First-principles data

Si0.5Ge0.5(100)-(2×1), with one H on each dimer atom, etch step (*Ge)2(*SiH)Ge• + NF3(g) → (*Ge)2(*SiH)GeF + NF2(g) (the dangling bond taking F from NF3), 1.22 nm² cell by r²SCAN+rVV10 (remark: its k-points omit Γ, so the gap may be too wide; one random arrangement of the alloy) => theoretical electronic band gap of the thin slab prior to the step, with surface states included 0.89 eV, theoretical transition-state bandgap of the thin slab with surface states 0.81 eV, theoretical post-step slab gap (thin slab, incl. surface states, free of gaseous products) 1.65 eV
low-cristobalite SiO2(101) carrying 4.9 single (Q³) SiOH groups per 100 Å², reaction O-TaCl4* + H2 → O-TaHCl3* + HCl (co-reactant's ligand exchange; following O-H* + TaCl5 → O-TaCl4* + HCl; the grafted Ta is bonded to one O and one OH of the surface), 1.63 nm² cell by HSE06-D3(BJ)//r²SCAN+rVV10 => theoretical thin-slab band gap with surface states for the starting surface 4.25 eV, highest occupied level of the slab relative to the vacuum level before the reaction -8.60 eV, slab LUMO energy relative to vacuum before the reaction step -4.35 eV, theoretical transition-state bandgap of the thin slab with surface states included 4.47 eV, theoretical E_LUMO − E_HOMO of the thin slab after the step (surface states counted, any volatile product removed) 4.63 eV, E_HOMO − E_vac of the slab after the reaction step with any gaseous product removed -8.22 eV
a-Si3N4 with 4.3 NH2/nm² and 4.3 NH/nm², etch step (*N)2(*NH)SiF + HF(g) + HF(g) → (*N)2SiF2 + *NH2 + HF(g) (HF breaking the Si-N back bond (to *NH), with a second HF as the proton's relay), at the Si that starts bonded to F at 1.61, N at 1.70, N at 1.78 and N at 1.82 Å, whose 1.70 Å bond breaks, 1.16 nm² cell by r²SCAN+rVV10 (remark: one patch of a glass that a learned potential made; one site of one small amorphous model; the surface is metastable, as it has a lower form) => theoretical electronic band gap of the thin slab prior to the step, with surface states included 3.86 eV
AlN (0001) surface, H-covered, reaction B(C2H5)3(g) + H* → B(C2H5)2* + C2H6(g) (exchange with a surface group; the molecule's C atom bonds to the surface group's H atom, and the rest of the molecule stays on the surface) at a surface Al atom, H on three top atoms in four, 1.00 nm² cell by r²SCAN+rVV10 (remark: its k-points omit Γ, so the gap may be too wide) => theoretical thin-slab band gap with surface states for the starting surface 4.03 eV, theoretical transition-state bandgap of the thin slab with surface states included 2.81 eV, theoretical E_LUMO − E_HOMO of the thin slab after the step (surface states counted, any volatile product removed) 3.00 eV
Ge(111) with a monolayer of H (one on each outermost Ge atom), etch step (*Ge)GeHCl2 + HF(g) + H2O(g) → *GeH + GeHCl2F(g) + H2O(g) (HF breaking the last Ge-Ge back bond, with H2O as the proton's relay), 1.25 nm² cell by HSE06-D3(BJ)//r²SCAN+rVV10 (remark: its k-points omit Γ, so the gap may be too wide) => theoretical electronic band gap of the thin slab prior to the step, with surface states included 1.82 eV, highest occupied level of the slab relative to the vacuum level before reaction -5.32 eV, lowest unoccupied level of the slab relative to the vacuum level before reaction -3.50 eV, theoretical post-step slab gap (thin slab, incl. surface states, free of gaseous products) 1.82 eV, E_HOMO − E_vac of the slab (after the step, any gaseous product desorbed) -4.86 eV, vacuum-aligned lowest unoccupied level of the product slab, free of gaseous products -3.04 eV
otherwise saturated H/Si(111) surface, reaction Br* + H* → HBr(g) (recombinative desorption) at two neighbouring top atoms (Si-Br and Si-H), 1.15 nm² cell by HSE06-D3(BJ)//r²SCAN+rVV10 (remark: its electronic state is in doubt; its k-points omit Γ, so the gap may be too wide; the saddle covers only part of the step) => theoretical transition-state bandgap of the thin slab with surface states included 0.57 eV